| crystal | system | method | remark | result |
|---|---|---|---|---|
| aqueous Si(SiH$_{3}$)$_{3}$–Br + H2O reaction (Si–Br cleavage, cluster model of Si following a halogen etch) | 1 further explicit water, in pure water, associative path | ωB97M-V/SMD//B3LYP-D4 | this method missed its lab check; rough, as its top isn't a saddle | Gibbs energy barrier at 25 °C (largest rise from the reactants or any minimum reached first) 65.8 kJ/mol; log10 of the Eyring rate per bond in s⁻¹ (25 °C, in pure water) 1.3 |
| Ge–H bond of Ge(SiH$_{3}$)$_{3}$–H, a SiGe cluster model, cleaved by HF$_{2}$⁻ with NH$_{4}$⁺ in water | 3 further explicit waters, etchant at 1 mol/L, its parts already together, direct path with no adduct | ωB97M-V/C-PCM//B3LYP-D4 | this method missed its lab check; ωB97M-V's barriers for Ge and SiGe are far above those from measured etch rates | Gibbs energy barrier at 25 °C (largest rise from the reactants or any minimum reached first) 143.8 kJ/mol; log10 of the Eyring rate per bond in s⁻¹ (25 °C, 1 mol/L of preassociated etchant) -12.4 |